r2SCAN+rVV10 predicts that ordered AlSb₀.₅P₀.₅ (space group I4̄2d) (calculated at 300 K) has a cubic forces at classical thermal displacements percent of harmonic of 17, a four phonon percent of heat carrying phonons scattering of 7 and a tunnelling percent of conductivity of 0.00.
r2SCAN predicts that CuBS2 (space group I-42d) (remark: signs depend on the cell's orientation) has a piezoelectric strain coefficient (d14) of -0.4 pC/N and a piezoelectric strain coefficient (d36) of -2.0 pC/N.